Simulation summary

orthorhombic NaAuO$_{2}$ (sodium aurate) (Cmcm), (100) slab, 9.0-Å-thick slab | r2SCAN+D4 | electron affinity χ 3.8 eV